According to RPBE on r2SCAN+rVV10 geometries, single In atom on suspended single-layer 1H-MoTe$_{2}$ with one V_Te in the top face (remark: the same calculation in r2SCAN+rVV10 missed its lab check) has a maximum binding energy over all sites, relative to the free atom (positive = bound) of 1.68 eV, an E$_{TS}$ (through-sheet penetration, free atom = 0) of 1.68 eV, an energy at the most stable site relative to an adatom on the pristine sheet of -1.08 eV and an energy of the penetration transition state referenced to the adatom on the pristine sheet of 2.28 eV.
According to rev-vdW-DF2 on r2SCAN+rVV10 geometries, lone Ga adatom on a suspended h-BN sheet, one layer thick, with a tetravacancy of one N and its three neighbours, its 6 edge atoms replaced by O (remark: the same calculation in r2SCAN+rVV10 missed its lab check) has a maximum binding energy over all sites, relative to the free atom (positive = bound) of 0.40 eV, an E$_{TS}$ (through-sheet penetration, free atom = 0) of 0.04 eV, an energy at the most stable site relative to an adatom on the pristine sheet of -0.09 eV and an energy of the penetration transition state referenced to the adatom on the pristine sheet of 0.35 eV.
At the HSE06+rVV10 on r2SCAN+rVV10 geometries level, single Sr atom on free-standing ML 1H-MoS$_{2}$ with an in-plane S divacancy, both vacancies in the top face at adjacent sites (remark: the same calculation in r2SCAN+rVV10 missed its lab check) shows a maximum binding energy over all sites, relative to the free atom (positive = bound) of 4.38 eV, an E$_{TS}$ (through-sheet penetration, free atom = 0) of 3.30 eV, an energy at the most stable site relative to an adatom on the pristine sheet of -2.74 eV and an energy of the penetration transition state referenced to the adatom on the pristine sheet of 4.94 eV.
At the r²SCAN level, a pair of substitutional titanium (replacing aluminum) and interstitial carbon atoms in copper dialuminide (space group I4/mcm) (θ phase structure, 96-site supercell, 1.94 Å apart, sharing 1 host neighbour, C beside 3 Al) (remark: not checked against measurements; the interaction reaches far, so further shells and periodic images may matter; may not be converged with the k-mesh) shows a binding energy (positive for attraction) of 0.046 eV.
At the r2SCAN+rVV10 level, a lone F atom on a single substrate-free layer of pristine 2D h-BN (remark: barely checked against measurements) shows an E$_{ads}$ at the preferred site (vs. isolated atom, > 0 if bound) of 1.63 eV and an energy relative to ½ F2 (at its deepest site) of -0.79 eV.
According to PBEsol on rescaled r2SCAN geometries, the Si–Si solute pair (both atoms on Cu lattice sites) in copper (space group Fm$\bar{3}$m) (supercell of 108 sites, pair distance 3.66 Å, ideal sites 3.57 Å apart, 4 shared host neighbours) (remark: the same calculation in r2SCAN missed its lab check on indium's pairs in Cu and Ag; may not be converged with the k-mesh) has a binding energy (positive for attraction) of -0.035 eV.
According to HSE06+rVV10 on r2SCAN+rVV10 geometries, one Hf atom on free-standing monolayer 1H-MoS2 with two neighbouring empty S columns (remark: the same calculation in r2SCAN+rVV10 missed its lab check; a lower state that displaces an atom of the sheet isn't counted) has a maximum binding energy over all sites, relative to the free atom (positive = bound) of 7.42 eV and an energy at the most stable site relative to an adatom on the pristine sheet of -4.79 eV.
According to HSE06+rVV10 on r2SCAN+rVV10 geometries, a lone Cd atom on free-standing graphene with a triangular tetravacancy (central C and its three neighbours missing) singly H-terminated at its 6 rim sites (remark: the same calculation in r2SCAN+rVV10 missed its lab check) has a maximum binding energy over all sites, relative to the free atom (positive = bound) of 0.21 eV, an E$_{TS}$ (through-sheet penetration, free atom = 0) of 2.40 eV, an energy at the most stable site relative to an adatom on the pristine sheet of -0.04 eV and an energy of the penetration transition state referenced to the adatom on the pristine sheet of 2.58 eV.
At the HSE06+rVV10 on r2SCAN+rVV10 geometries level, one Co atom on a free-standing octahedral (1T) PtS$_{2}$ monolayer missing one S atom from the upper face and a nearest S atom from the lower face (remark: the same calculation in r2SCAN+rVV10 missed its lab check; the empty opening is metastable; a lower state that displaces an atom of the sheet isn't counted) shows a maximum binding energy over all sites, relative to the free atom (positive = bound) of 3.73 eV and an energy at the most stable site relative to an adatom on the pristine sheet of -2.06 eV.
According to r2SCAN+rVV10, Pd single atom on a free-standing 1H-MoS$_{2}$ monolayer with a single O-for-S substitution in the top S layer (remark: this method missed its lab check) has a maximum binding energy over all sites, relative to the free atom (positive = bound) of 2.66 eV, a lowest-energy-site energy with respect to bulk palladium of 1.78 eV and an energy at the most stable site relative to an adatom on the pristine sheet of -0.01 eV.
At the r2SCAN+rVV10 on rev-vdW-DF2 geometries level, one Hf atom on free-standing monolayer 1H-TaS2 with one Ta vacancy (remark: this method missed its lab check; noisy, as this method makes the sheet falsely magnetic) shows a maximum binding energy over all sites, relative to the free atom (positive = bound) of 13.29 eV, an E$_{TS}$ (through-sheet penetration, free atom = 0) of -9.16 eV, an energy at the most stable site relative to an adatom on the pristine sheet of -6.26 eV and an energy of the penetration transition state referenced to the adatom on the pristine sheet of -2.14 eV.
At the HSE06+rVV10 on r2SCAN+rVV10 geometries level, one Cr atom on free-standing monolayer 1H-MoSe2 with a vacancy of one Mo and three of its Se neighbours (cut from the upper face) (remark: the same calculation in r2SCAN+rVV10 missed its lab check) shows a maximum binding energy over all sites, relative to the free atom (positive = bound) of 3.94 eV, an E$_{TS}$ (through-sheet penetration, free atom = 0) of -3.17 eV, an energy at the most stable site relative to an adatom on the pristine sheet of -2.91 eV and an energy of the penetration transition state referenced to the adatom on the pristine sheet of -2.14 eV.
At the PBEsol on rescaled r2SCAN geometries level, the Al-Al pair (Al on Ir's site) in Ir (space group Fm-3m) (108-site supercell) (remark: the same calculation in r2SCAN missed its lab check on indium's pairs in Cu and Ag) shows a binding energy of the lowest-energy configuration found (positive = attractive) of -0.047 eV.
According to HSE06+rVV10 on r2SCAN+rVV10 geometries, single Mo atom on freestanding pristine graphene (remark: the same calculation in r2SCAN+rVV10 missed its lab check) has a maximum binding energy over all sites, relative to the free atom (positive = bound) of 0.27 eV and an E$_{TS}$ (through-sheet penetration, free atom = 0) of 7.46 eV.
At the HSE06+rVV10 on r2SCAN+rVV10 geometries level, one Ni atom on freestanding single-layer h-BN with an isolated B monovacancy (remark: the same calculation in r2SCAN+rVV10 missed its lab check) shows a maximum binding energy over all sites, relative to the free atom (positive = bound) of 7.56 eV, an E$_{TS}$ (through-sheet penetration, free atom = 0) of -6.71 eV, an energy at the most stable site relative to an adatom on the pristine sheet of -7.33 eV and an energy of the penetration transition state referenced to the adatom on the pristine sheet of -6.48 eV.
At the rev-vdW-DF2 on r2SCAN+rVV10 geometries level, single Nb atom on a freestanding h-BN monolayer with a tetravacancy made by removing one nitrogen atom and its three nearest neighbours (remark: the same calculation in r2SCAN+rVV10 missed its lab check) shows a maximum binding energy over all sites, relative to the free atom (positive = bound) of 12.05 eV and an energy at the most stable site relative to an adatom on the pristine sheet of -11.02 eV.
According to RPBE-D3(0) on r2SCAN+rVV10 geometries, a lone Si atom on a single substrate-free layer of pristine 2D h-BN (remark: barely checked against measurements) has an E$_{ads}$ at the preferred site (vs. isolated atom, > 0 if bound) of 0.66 eV.
According to r2SCAN+rVV10, single Y atom on free-standing ML 1H-WS$_{2}$ with an in-plane S divacancy, both vacancies in the top face at adjacent sites (remark: this method missed its lab check) has a maximum binding energy over all sites, relative to the free atom (positive = bound) of 5.60 eV, an E$_{TS}$ (through-sheet penetration, free atom = 0) of 0.34 eV, a lowest-energy-site energy with respect to bulk yttrium of -1.26 eV, a relative energy of the pass-through transition state (zero: Y atom in its bulk) of 4.68 eV, an energy at the most stable site relative to an adatom on the pristine sheet of -3.62 eV and an energy of the penetration transition state referenced to the adatom on the pristine sheet of 2.32 eV.
According to RPBE on rescaled r2SCAN geometries, the Al–Al solute pair (both atoms on Mo lattice sites) in molybdenum (space group Im$\bar{3}$m) (108 atoms in the defect-free supercell) (remark: the same calculation in r2SCAN missed its lab check on indium's pairs in Cu and Ag; may not be converged with the k-mesh) has a binding energy of the lowest-energy configuration found (positive = attractive) of 0.023 eV.
According to HSE06+rVV10 on r2SCAN+rVV10 geometries, one Li atom on free-standing monolayer 1H-MoS2 with one Mo vacancy (remark: the same calculation in r2SCAN+rVV10 missed its lab check) has a maximum binding energy over all sites, relative to the free atom (positive = bound) of 4.78 eV, an E$_{TS}$ (through-sheet penetration, free atom = 0) of -4.11 eV, an energy at the most stable site relative to an adatom on the pristine sheet of -2.85 eV and an energy of the penetration transition state referenced to the adatom on the pristine sheet of -2.18 eV.
At the rev-vdW-DF2 on r2SCAN+rVV10 geometries level, one Nb atom on a free-standing trigonal-prismatic (1H) MoS$_{2}$ monolayer with two adjacent S top-bottom pairs missing (remark: the same calculation in r2SCAN+rVV10 missed its lab check; a lower state that displaces an atom of the sheet isn't counted) shows a maximum binding energy over all sites, relative to the free atom (positive = bound) of 6.75 eV and an energy at the most stable site relative to an adatom on the pristine sheet of -3.78 eV.
According to r2SCAN+rVV10, one Ti atom on suspended single-layer 1H-WSe$_{2}$ with a vacancy cluster of one W plus three nearest-neighbour Se atoms, cut from the top face (remark: this method missed its lab check) has a maximum binding energy over all sites, relative to the free atom (positive = bound) of 6.61 eV, an E$_{TS}$ (through-sheet penetration, free atom = 0) of -6.50 eV, a lowest-energy-site energy with respect to bulk titanium of -1.73 eV, a relative energy of the pass-through transition state (zero: Ti atom in its bulk) of -1.62 eV, an energy at the most stable site relative to an adatom on the pristine sheet of -5.06 eV and an energy of the penetration transition state referenced to the adatom on the pristine sheet of -4.96 eV.
According to HSE06+rVV10 on r2SCAN+rVV10 geometries, Co single atom + V_S(top) + V_S(bottom), same column, in free-standing 1H-WS$_{2}$ monolayer (remark: the same calculation in r2SCAN+rVV10 missed its lab check) has a maximum binding energy over all sites, relative to the free atom (positive = bound) of 2.83 eV, an E$_{TS}$ (through-sheet penetration, free atom = 0) of 0.30 eV, an energy at the most stable site relative to an adatom on the pristine sheet of -1.69 eV and an energy of the penetration transition state referenced to the adatom on the pristine sheet of 1.44 eV.
At the HSE06+rVV10 on r2SCAN+rVV10 geometries level, one Sn atom on free-standing pristine monolayer 1T-ZrS2 (remark: the same calculation in r2SCAN+rVV10 missed its lab check; may not be converged) shows a maximum binding energy over all sites, relative to the free atom (positive = bound) of 2.33 eV and an E$_{TS}$ (through-sheet penetration, free atom = 0) of 1.50 eV.
According to r2SCAN+rVV10 on rev-vdW-DF2 geometries, Pt single atom on a free-standing 1H-TaS$_{2}$ monolayer with a single O-for-S substitution in the top S layer (remark: this method missed its lab check; noisy, as this method makes the sheet falsely magnetic) has a maximum binding energy over all sites, relative to the free atom (positive = bound) of 4.66 eV, an E$_{TS}$ (through-sheet penetration, free atom = 0) of -2.00 eV, an energy at the most stable site relative to an adatom on the pristine sheet of -0.93 eV and an energy of the penetration transition state referenced to the adatom on the pristine sheet of 1.73 eV.
According to HSE06+rVV10 on r2SCAN+rVV10 geometries, one Pt atom on a free-standing octahedral (1T) SnS$_{2}$ monolayer missing one S atom from its upper face (remark: the same calculation in r2SCAN+rVV10 missed its lab check) has a maximum binding energy over all sites, relative to the free atom (positive = bound) of 6.42 eV, an E$_{TS}$ (through-sheet penetration, free atom = 0) of -4.22 eV, an energy at the most stable site relative to an adatom on the pristine sheet of -1.77 eV and an energy of the penetration transition state referenced to the adatom on the pristine sheet of 0.42 eV.
According to HSE06+rVV10 on r2SCAN+rVV10 geometries, one Fe atom on an ideal, vacancy-free GaS ML membrane (freestanding) (remark: the same calculation in r2SCAN+rVV10 missed its lab check) has a maximum binding energy over all sites, relative to the free atom (positive = bound) of 1.76 eV and an E$_{TS}$ (through-sheet penetration, free atom = 0) of -0.25 eV.
At the RPBE on r2SCAN+rVV10 geometries level, one Ag atom on a free-standing trigonal-prismatic (1H) WS$_{2}$ monolayer with two adjacent S top-bottom pairs missing (remark: the same calculation in r2SCAN+rVV10 missed its lab check) shows a maximum binding energy over all sites, relative to the free atom (positive = bound) of 1.56 eV, an E$_{TS}$ (through-sheet penetration, free atom = 0) of 2.39 eV, an energy at the most stable site relative to an adatom on the pristine sheet of -1.53 eV and an energy of the penetration transition state referenced to the adatom on the pristine sheet of 2.42 eV.
According to rev-vdW-DF2 on r2SCAN+rVV10 geometries, single Mo atom on free-standing monolayer 1H-WS$_{2}$ with a single W vacancy (remark: the same calculation in r2SCAN+rVV10 missed its lab check) has a maximum binding energy over all sites, relative to the free atom (positive = bound) of 13.55 eV and an energy at the most stable site relative to an adatom on the pristine sheet of -12.58 eV.
At the RPBE on r2SCAN+rVV10 geometries level, one Na adatom on free-standing monolayer 1H-MoS$_{2}$ with three vacant S columns around one ring (remark: the same calculation in r2SCAN+rVV10 missed its lab check) shows a maximum binding energy over all sites, relative to the free atom (positive = bound) of 2.59 eV, an E$_{TS}$ (through-sheet penetration, free atom = 0) of 2.07 eV, an energy at the most stable site relative to an adatom on the pristine sheet of -1.72 eV and an energy of the penetration transition state referenced to the adatom on the pristine sheet of 2.94 eV.
At the r²SCAN level, a pair of substitutional titanium (replacing ruthenium) and interstitial carbon atoms in ruthenium metal (space group P6$_{3}$/mmc) (96-site cell, d$_{pair}$ = 2.07 Å, 4 host neighbors in common, CN(C–Ru) = 5) (remark: not checked against measurements) shows a binding energy (positive for attraction) of 0.497 eV.
At the RPBE on r2SCAN+rVV10 geometries level, one K atom on free-standing monolayer h-BN with a 21.8° tilt boundary of pentagons and heptagons, with B-B bonds (remark: the same calculation in r2SCAN+rVV10 missed its lab check) shows a maximum binding energy over all sites, relative to the free atom (positive = bound) of 0.20 eV, an E$_{TS}$ (through-sheet penetration, free atom = 0) of 7.92 eV, an energy at the most stable site relative to an adatom on the pristine sheet of -0.28 eV and an energy of the penetration transition state referenced to the adatom on the pristine sheet of 7.84 eV.